DFT results

Ti2HfBa3O9 (Pmm2, orthorhombic) was studied in SevenNet-l3i5 (machine-learned potential), where its ΔEf equals -3.18 eV/atom.
MoWO5 (C2/m, monoclinic) (C2/m ordered phase, 86% dissimilar pairs) was studied in DFT-r2SCAN (remark: doubtful: it includes the strain energy of another functional's geometry), where its ΔEf equals -2.18 eV/atom.
Within DFT-r2SCAN, Ge7C3 (Imm2) (remark: doubtful: it includes the strain energy of another functional's geometry) is found to have a ΔEf of 0.45 eV/atom.
A two-dimensional crystal of GeSc2Se2Te2 was studied in PET-OMAD-S (machine-learned potential) (remark: doubtful: it includes the strain energy of another functional's geometry), where its ΔEf equals -1.01 eV/atom.
ordered Sn0.75Ge0.25O (Cm, monoclinic) was studied in rev-vdW-DF2, where its ΔEf equals -1.29 eV/atom.
Within PET-OMat-S (machine-learned potential), Sn2CdAu (P-3m1, trigonal) is found to have a ΔEf of -0.10 eV/atom.
Within SCAN, TiNbCN (R3m) is found to have a ΔEf of -1.25 eV/atom.
Tl2VCS (P-6m2) was studied in DFT-r2SCAN (remark: doubtful: it includes the strain energy of another functional's geometry), where its ΔEf equals 0.15 eV/atom.
SrAl2HfO6 (P4/mmm) was studied in MACE-MPA-0 (machine-learned potential), where its ΔEf equals -3.05 eV/atom.
Within DFT (LDA), Ge2Au2Te5 (P-3m1, trigonal) (remark: doubtful: it includes the strain energy of another functional's geometry) is found to have a ΔEf of -0.06 eV/atom.
Au4Hf3 (R-3, rhombohedral) was studied in DFT-r2SCAN, where its ΔEf equals -0.49 eV/atom.
Within SevenNet-l3i5 (machine-learned potential), In2Cu3ScO6 (C2/m, monoclinic) is found to have a ΔEf of -1.55 eV/atom.